First-principles data

Calculations on an N atom (in C6H18N3Sn; bonded to 2 C and Sn, and to Hf of the surface; one of 2 alike) of the adsorbed product of the step Sn(NMe2)4 → Sn(NMe2)3* + NMe2* on pristine monoclinic HfO2(-111) (adsorbed at an areal density of 0.76/nm²) with HSE06 ΔSCF on r2SCAN+rVV10 geometries (remark: not checked against measurements; the product may have lower forms) yield a ΔE_B(N 1s) vs. gas-phase Sn[N(CH3)2]4 (N bonded to 2 C and Sn) of 0.68 eV.